Computed values

Q: What does DFT-r2SCAN give for ZrK2Ge2O6 (#12)?
A: The ΔE_f is -2.35 eV/atom.